Computed values

Within rev-vdW-DF2, single-atom F adsorbate on the mixed Ni+Si termination of NiSi(111) (remark: this method missed its lab check) is found to have an Ead (negative = bound) of -5.65 eV and a formation energy with HF(g) and H2(g) as reference states of -1.76 eV.